* Hf3 Ir1 Mn2 in P4/mmm, tetragonal: GAM magnetic moment 0.14 μB/atom
* Al1 Fe1 Mn1 Ti1(110) surface in F-43m, cubic, 6.2 Å thick layer: GAM (remark: doubtful) magnetic moment 0.98 μB/atom